Computed values

According to r2SCAN, La<sub>3</sub>RhGa<sub>3</sub>Ge<sub>2</sub> (P-62m, #189) has a wavelength (dip in reflectance) of 480 nm and a reflectance (dip in reflectance) of 51 %.

At the r2SCAN level, Mg<sub>6</sub>Zn<sub>5</sub>Ga (Cmmm, #65) shows a plasma frequency of 8.07 eV, a rms Fermi velocity of 12.1 ×10⁵ m/s, a resistivity times mean free path of 9.62 ×10⁻¹⁶ Ω m², a lowest plasma frequency of 7.94 eV, a highest plasma frequency of 8.25 eV and a resistivity times mean free path along best axis of 9.37 ×10⁻¹⁶ Ω m².